First-principles data

Task: estimate the r2SCAN+rVV10 result for rhenium cluster (n = 3) on a monolayer MoSe2 support (most stable 3D or vertical isomer).
Answer: shortest Re-Re distance within the cluster 2.27 Å, shortest distance to a surface Se atom 2.36 Å, net Bader charge on the cluster 0.72 e, net Hirshfeld spin moment on the cluster 0.5 μB and adhesion energy against the free cluster frozen in this shape (positive if bound) 4.10 eV

Q: What does r2SCAN+rVV10 give for Re_5 on clean NiAl(110) (most stable flat-lying geometry)?
A: The shortest Re-Re distance within the cluster is 2.33 Å, the shortest distance to a surface Ni atom is 2.36 Å, the net Bader charge on the cluster is -2.68 e, the net Hirshfeld spin moment on the cluster is 1.3 μB and the adhesion energy against the free cluster frozen in this shape (positive if bound) is 14.07 eV.

Q: What does r2SCAN+rVV10 give for a cluster of 3 Re atoms on adsorbate-free Si(100) in the p(2×2) buckled-dimer reconstruction (lowest-energy configuration found, surface reaction allowed) (remark: an atom lies within the surface; the lowest form lies wholly beneath the top layer; it reacts with the surface, and a lower structure may well be missing)?
A: The shortest Re-Re distance within the cluster is 3.02 Å, the shortest distance to a surface Si atom is 2.34 Å, the net Hirshfeld spin moment on the cluster is 0.3 μB and the adhesion energy against the free cluster frozen in this shape (positive if bound) is 18.49 eV.

Task: estimate the r2SCAN+rVV10 result for Re_5 on clean GaN(10-10) (most stable flat-lying geometry).
Answer: shortest Re-Re distance within the cluster 2.17 Å, shortest distance to a surface N atom 1.93 Å, net Bader charge on the cluster 1.38 e, net Hirshfeld spin moment on the cluster 0.5 μB and adhesion energy against the free cluster frozen in this shape (positive if bound) 12.92 eV

Q: What does r2SCAN+rVV10 give for the Re_6 cluster supported on bare rutile TiO2(110) (most stable flat-lying geometry) (remark: depends on the slab's thickness)?
A: The shortest Re-Re distance within the cluster is 2.28 Å, the shortest distance to a surface O atom is 2.03 Å, the net Bader charge on the cluster is 2.22 e, the net Hirshfeld spin moment on the cluster is 1.2 μB and the adhesion energy against the free cluster frozen in this shape (positive if bound) is 10.17 eV.

Q: What does r2SCAN+rVV10 give for a 4-atom Re cluster on monolayer MoTe2 (lowest heaped or upright form)?
A: The shortest Re-Re distance within the cluster is 2.33 Å, the shortest distance to a surface Te atom is 2.55 Å, the net Bader charge on the cluster is 0.19 e, the net Hirshfeld spin moment on the cluster is 0.0 μB and the adhesion energy against the free cluster frozen in this shape (positive if bound) is 6.35 eV.

Task: estimate the r2SCAN+rVV10 result for 4-atom rhenium cluster on the (111) surface of silver (most stable 3D or vertical isomer).
Answer: shortest Re-Re distance within the cluster 2.26 Å, shortest distance to a surface Ag atom 2.75 Å, net Bader charge on the cluster 0.46 e, net Hirshfeld spin moment on the cluster 0.7 μB and adhesion energy against the free cluster frozen in this shape (positive if bound) 6.10 eV